First-principles data

## a free-standing (101) film of 5 cation layers cut from tetragonal (P42/nmc) Hf0.5Zr0.5O2, indexed on a 3.6 × 3.6 × 5.2 Å cell, Hf and Zr in alternate planes, with 5 H2O taken up on each face per 45 Å² cell
r2SCAN+rVV10 results
remark: not checked against measurements; some molecules are loosely bound and turn easily; sensitive to the arrangement of H
average Bader charge q(H2O) at sites with 1 nearest-neighbour cation on the face of higher vacuum level: -0.02 e